Simulation summary

Compound	Case	Theory	Remark	Transition-state destabilisation relative to the clean surface, both energies referenced to the gas (positive = less stable) [eV]
the reaction Ru(acac)2(CO)2* → Ru(acac)(CO)2* + acac* on Ru(10-15) precovered with 5.9 CO per nm²	1.69 nm² cell, acac: acetylacetonate	rev-vdW-DF2	this method missed its lab check on clean surfaces' barriers; the clean surface was searched harder than the layer; DFT didn't follow the whole path; it binds differently on the clean surface; the clean surface's value is doubtful	1.85
reaction Al(CH3)3* → Al(CH3)2* + CH3* on Al-terminated γ-TiAl(110) precovered with 4.4 N(CH3)2 per nm²	surface cell area 1.37 nm²	rev-vdW-DF2	this method missed its lab check on clean surfaces' barriers; the saddle has no imaginary mode on a rigid slab; the layer rearranges into a higher form than its reference, and a lower one may exist; it binds differently on the clean surface	1.93
the reaction Mo((CH3)3CN)2(N(CH3)2)2* → Mo((CH3)3CN)2(CH3NCH2)(N(CH3)2)* + H* on Mo(110) precovered with 14.3 Zn per nm²	1.75 nm² cell	rev-vdW-DF2	this method missed its lab check on clean surfaces' barriers; it binds differently on the clean surface	4.61
surface step Si3H8* → SiH3SiH2* + SiH3* on Si-terminated tetragonal MoSi2(112) with a preadsorbed C6H6 coverage of 1.8 nm⁻²	surface cell area 1.65 nm²	RPBE//rev-vdW-DF2	only an estimate, as no saddle converged; the clean surface's cell may differ in width	0.22
the reaction Ni(dmap)2* → Ni(CH3N(CH3)CH2C(CH3)O)(dmap)* + H* on Ni/Si-terminated NiSi(111) precovered with 3.9 CH3 per nm²	1.54 nm² cell, dmap: 1-dimethylamino-2-propoxide	optB88-vdW//rev-vdW-DF2	the same calculation in rev-vdW-DF2 missed its lab check on clean surfaces' barriers; the barrier may be far too high, as the path may not begin at the reactant's lowest pose; the layer rearranges into a higher form than its reference, and a lower one may exist; the clean surface was searched harder than the layer; it binds differently on the clean surface	3.33
the reaction Ir(CH2CHCH2)(CO)3* → Ir(CH2CHCH)(CO)3* + H* on Ir(111) precovered with 7.4 O per nm²	1.61 nm² cell	optB88-vdW//rev-vdW-DF2	the same calculation in rev-vdW-DF2 missed its lab check on clean surfaces' barriers; the barrier may be far too high, as the path may not begin at the reactant's lowest pose; the clean surface was searched harder than the layer	2.01
reaction Ti(N(CH3)2)4* → Ti(N(CH3)2)3* + N(CH3)2* on Si-terminated C54-TiSi2(111) precovered with 8.8 Si per nm²	surface cell area 1.82 nm²	RPBE//rev-vdW-DF2	the barrier may be far too high, as the path may not begin at the reactant's lowest pose; the search may have missed a lower arrangement of the layer; the clean surface was searched harder than the layer; it binds differently on the clean surface; the clean surface's cell may differ in width	0.52
dissociation of adsorbed Si2H6 into SiH3SiH2* and H* on the Ru/Si-terminated (110) surface of CsCl-type RuSi at an extra Si precoverage of 14.4 nm⁻²	surface cell area 0.97 nm²	RPBE//rev-vdW-DF2	it binds differently on the clean surface	2.23
the reaction CH3CH2OH* → CH3CH2O* + H* on Rh(111) precovered with 3.0 CH2CHCH2 per nm²	1.01 nm² cell	optB88-vdW//rev-vdW-DF2	the same calculation in rev-vdW-DF2 missed its lab check on clean surfaces' barriers; it binds differently on the clean surface	-0.01
the reaction Nb(CH3)3Cl2* → Nb(CH2)(CH3)2Cl2* + H* on Si-terminated NbSi2(10-12) precovered with 5.2 I per nm²	1.53 nm² cell	optB88-vdW//rev-vdW-DF2	the same calculation in rev-vdW-DF2 missed its lab check on clean surfaces' barriers; it binds differently on the clean surface	1.64
reaction NiCp(NO)* → Ni(Cp)* + NO* on Al/Ni-terminated NiAl(110) precovered with 3.0 (Cp) per nm²	surface cell area 1.64 nm²	rev-vdW-DF2	this method missed its lab check on clean surfaces' barriers; the clean surface's cell may differ in width	0.84
SiH3Cl* → SiH2Cl* + H* on Si-terminated Mo3Si(110) with 8.9 Si/nm² preadsorbed	surface cell area 1.35 nm²	rev-vdW-DF2	this method missed its lab check on clean surfaces' barriers; it binds differently on the clean surface	1.46
dissociation of adsorbed SiH4 into adsorbed SiH3 and adsorbed H on the Si-terminated (011) surface of PtSi (b < a < c setting) precovered with 5.7 F per nm²	surface cell area 1.58 nm²	rev-vdW-DF2	this method missed its lab check on clean surfaces' barriers; the layer has a lower arrangement that the search missed; the surface itself rearranges; counts from the reactant's rearranged layer; it binds differently on the clean surface	0.07
Si3H8(ads) → SiH3SiHSiH3(ads) + H(ads) on tetragonal WSi2(112) (Si termination, Si precoverage 9.6 nm⁻²)	surface cell area 1.24 nm²	optB88-vdW//rev-vdW-DF2	the same calculation in rev-vdW-DF2 missed its lab check on clean surfaces' barriers; it binds differently on the clean surface	-0.26